Computed values

Calculations on crystalline Os3Zr/HfO2, with 2 O/nm² at the interface with r2SCAN (remark: a learned potential made the glass) yield a Φ_m of the separated electrode of 4.604 eV and a work of separation W_sep without relaxation of 3.786 J/m2.
With r2SCAN, we obtain for the Sb/AlN(0001) contact an interfacial energy γ of 1.71 J/m2.
With r2SCAN+rVV10, we obtain for A15 Nb3Au(110) grown on SiC(110) (F-43m) a shortest nearest-neighbour distance across the interface of 2.20 angstrom and an interface dipole of -1.03 eV.
With r2SCAN with HSE06 band edges, we obtain for largely disordered Mg3V on amorphous HfO2 with 2 O/nm² between them (remark: a learned potential made the glass; doubtful) a barrier height Φ_Bp of 4.564 eV.
Calculations on MoSTe/HfSeS bilayer with r2SCAN+rVV10 (remark: unreliable, as it has next to no gap) yield an interlayer binding energy of 15.91 meV/Å^2, an interface spacing of 3.63 angstrom and an interface dipole of -0.20 eV.
Calculations on monolayer MoSSe (S side down) on Ni(111) with r2SCAN+rVV10 with HSE06 band edges (remark: this method failed a lab check: a barrier's change between two contacts, against spectra) yield a barrier height Φ_Bn of 0.685 eV and a barrier height Φ_Bp of 1.262 eV.
With r2SCAN, we obtain for the TaCr2/β-Ga2O3(001) contact an interfacial energy γ of 0.58 J/m2.
With r2SCAN, we obtain for the NbB2/Si(111) contact an interfacial energy γ of 1.36 J/m2.